First-principles data

formula, system, functional, remark, "C 1s BE (vs. E_vac of the adsorbate-free surface, one-point calibration to experiment) [eV]"
bare m-HfO2(-111) surface, "C atom (in C4H10Ga; bonded to 3 H and C; 2.2 Å above the adsorbate-free surface's top heavy atom) of the adsorbed product of the step GaEt3 → GaEt2* + Et*, surface concentration Γ = 0.76 nm⁻²", PBEsol ΔSCF on r²SCAN+rVV10 geometries, "its lab check passed, but had no case like this; the product may have lower forms", 289.67
a-SiO2 (4.1 OH/nm²), "C atom (in C2H5OSb; bonded to 2 H, O and C) of the adsorbed product of the step O-H* + O-Sb(OEt)2* → (O)2Sb(OEt)* + EtOH (earlier: Sb(OEt)3 binds at O-H and loses OEt as EtOH), surface concentration Γ = 0.69 nm⁻²", PBEsol ΔSCF on r²SCAN+rVV10 geometries, "its lab check passed, but had no case like this; one small patch, and a learned potential made the glass; the surface is metastable, as it has a lower form; the product may have lower forms; less sure, as electrons probably drifted into a level that the hole pulls down", 291.76
β-Si3N4(0001) surface with 6.0 NH2 and 6.0 NH groups per nm², "C atom (in C5H4F3O2, which has no bond to the surface; bonded to 3 H and C) of reacted trifluoroacetylacetone (enol) (split into C5H4F3O2 (with no bond to the surface) and H (on N)), surface concentration Γ = 0.67 nm⁻²", r²SCAN ΔSCF on r²SCAN+rVV10 geometries, "its lab check passed, but had no case like this; other products may be lower", 289.10
"α-Al2O3(0001) after hydroxylation, with 5.1 OH/nm² in terminal and 5.1 OH/nm² in bridging positions", "C atom (in C9H24HfN3; bonded to 3 H and N; one of 3 alike) of the adsorbed product of the step O-H* + Hf(NEtMe)4 → O-Hf(NEtMe)3* + HNEtMe, surface concentration Γ = 0.73 nm⁻²", HSE06 ΔSCF on r²SCAN+rVV10 geometries, "its lab check passed, but had no case like this; the product may have lower forms", 290.39